PBEsol (partly with r2SCAN force constants) + T-matrix and Boltzmann transport gives Zn substituting for Al (ZnAl) in aluminium nitride (1×10²⁰ cm⁻³ of defects in the -1 charge state, neglecting phonon-carrier scattering) (remark: the same calculation in r2SCAN missed its lab check on dopants that give free carriers) a mean phonon-defect scattering rate at 2 THz (mass perturbation only) of 0.32 ns⁻¹, a mean phonon-defect scattering rate at 3 THz (mass perturbation only) of 2.1 ns⁻¹, a mean phonon-defect scattering rate at 4 THz (mass perturbation only) of 10 ns⁻¹, a mean phonon-defect scattering rate at 6 THz (mass perturbation only) of 120 ns⁻¹, a mean phonon-defect scattering rate at 8 THz (mass perturbation only) of 56 ns⁻¹ and a mean phonon-defect scattering rate at 12 THz (mass perturbation only) of 45 ns⁻¹. detailed balance with unit sticking on optB88-vdW//rev-vdW-DF2 predicts that SiBr4 on the silicon-terminated (021) surface of C49-phase TiSi2 (lattice parameters a < c < b) (remark: the same calculation in rev-vdW-DF2 missed its lab check on binding energies) has a log10 of the thermal desorption rate constant k_des in s⁻¹ at 200 °C of 11.2, a log10 of the thermal desorption rate constant k_des in s⁻¹ at 300 °C of 12.1 and a log10 of the thermal desorption rate constant k_des in s⁻¹ at 400 °C of 12.6. CCSD(T)//ωB97X-D3(BJ) predicts that the unimolecular decomposition of GaFBr2(g) to GaFBr(g) and Br(g) (remark: not checked against measurements) has a bond dissociation energy at 0 K of 3.55 eV. LC-ωPBE-D3(BJ)/SMD//B3LYP-D4 predicts that aqueous-phase Ge–H bond breaking induced by HF2⁻ in the Ge(SiH3)3–H cluster representing SiGe (3 more waters included explicitly, 1 mol dm⁻³ etchant, proceeds directly with no adduct) (remark: this method missed its lab check) has a free energy of the pre-reaction complex with respect to the isolated reactants at 25 °C of 30.1 kJ mol⁻¹, a free energy barrier measured from the isolated reactants at 25 °C for forming Ge–F and breaking Ge–H with H transfer of 147.9 kJ mol⁻¹ and a Gibbs free energy of the product complex relative to the separated reactants at 25 °C of 35.6 kJ mol⁻¹. rev-vdW-DF2 predicts that the decomposition of chemisorbed or physisorbed Ti(NH2)F3 to surface-bound Ti(NH2)F2 and F on N/Ti-terminated TiN(100) has a Ti-F separation at the saddle point for the dissociating bond of 3.73 Å, an abs(ν_imag) at the TS, rigid slab of 127 cm^-1, a q_Bader(ads) at the TS of -0.93 e and a zero-point energy correction to the forward activation energy of -0.04 eV. PBE0-D3(BJ) on r2SCAN+rVV10 geometries gives one HF molecule in methylated silica glass (SiCOH) with three Si atoms for every two methyl groups (simulation cell Si27C18O45H54) (at the minimum-energy site of one simulation cell, centre 2.12 Å from the closest atom of the guest-free glass, closest contact H···O = 1.59 Å) (remark: not checked against measurements; the glass is a bond-switching model) an insertion energy (from the gas phase, negative when bound) of -0.44 eV. harmonic transition-state theory on rev-vdW-DF2 predicts that the reaction MoN* → Mo* + N* on Mo/N-terminated β-Mo2N(001) (remark: this method missed its lab check on barriers; the saddle has no imaginary mode on a rigid slab; the barrier may be too low, as DFT didn't follow the whole path) has a decadic logarithm of the forward rate coefficient in s⁻¹ at 200 °C of 1.6, a decadic logarithm of the forward rate coefficient in s⁻¹ at 300 °C of 3.5, a decadic logarithm of the forward rate coefficient in s⁻¹ at 400 °C of 4.9 and a log10 of the backward rate constant in site⁻¹ s⁻¹ at 300 °C and unit coverages of 4.8. PBE0-D3(BJ) gives the gas-phase reaction ZrEt4 → ZrEt3 + Et (remark: not checked against measurements) a bond dissociation enthalpy, ΔH_298 of 277.3 kJ mol⁻¹ and an entropy of reaction, ΔS_rxn (T = 298 K, P = 1 bar) of 184 J/(mol K). B2GP-PLYP-D3(BJ)//ωB97X-D3(BJ) gives gaseous AlMe2(NiPr2) (name: (diisopropylamido)dimethylaluminium) (remark: not checked against measurements; the ion is at best metastable) an adiabatic EA of -0.28 eV and an anion VDE of 0.42 eV. r²SCAN predicts that wurtzite Ga0.75Sc0.25N with B on 4.17% of the cation sites (stress-free, one quasi-random Ga34Sc12B2N48 cell, single domain) (remark: the same calculation in r2SCAN+rVV10 missed its lab check) has a piezoelectric charge coefficient (d33) of 7.8 pm/V, a piezoelectric charge coefficient (d31) of -3.1 pm/V, a piezoelectric charge coefficient (d15) of -2.5 pm/V and a d33,f with in-plane substrate clamping, along c of 5.04 pm/V. r2SCAN+rVV10 predicts that wurtzite-structure Al0.75Sc0.25N with 8.33% of its cation sites occupied by La ((0001) film, equibiaxial strain -3%, one SQS realization (Al32Sc12La4N48), single polarization domain) (remark: not checked against measurements) has a C11 of 292 GPa, a C12 of 167 GPa, a C13 of 122 GPa, a C33 of 274 GPa and a C44 of 65 GPa. PBEsol on r2SCAN+rVV10 geometries gives a perovskite SrTiO3 supercell of 8 formula units with 1 Sr replaced by Ti and another 1 Sr removed (lowest-energy configuration found, zero stress, space group P1, pseudocubic axes with a ≤ b ≤ c) (remark: not checked against measurements; functionals give different space groups) a mean O Born charge Z* parallel to a of -2.95 e, a ⟨Z*bb⟩ of O of -3.03 e and a mean O Born charge Z* parallel to the c axis of -2.61 e. CCSD(T)//ωB97X-D3(BJ) gives the gas-phase dissociative ionization e⁻ + BHMeCl → BHCl + CH3⁺ + 2 e⁻ (remark: not checked against measurements) a thermochemical threshold Eth(0 K) of 14.27 eV. RPBE//rev-vdW-DF2 gives SiN* on Rh(111) (remark: the same calculation in rev-vdW-DF2 missed its lab check) an E_f [NH3(g)/SiH4(g)/H2(g) reference] of 0.19 eV. HSE06 predicts that Si substituting for S in free-standing monolayer 2H-WS2 (remark: such sites, shapes and spins missed their lab check) has a total spin magnetisation (q = +1) of 3 μB, a minimum Si–W distance for defect charge +1 of 2.52 Å, a Bader charge of the Si atom in charge state +1 of 0.20 e, a minimum Si–W distance for defect charge 0 of 2.37 Å, a Bader charge of the Si atom in charge state 0 of 0.41 e and a total spin magnetisation (q = -1) of 1 μB. CCSD(T)//ωB97X-D3(BJ) predicts that the gas-phase dissociative electron attachment e⁻ + GeMe3Br → GeMe2Br⁻ + CH3 (remark: not checked against measurements) has a thermochemical threshold Eth(0 K) of 1.27 eV.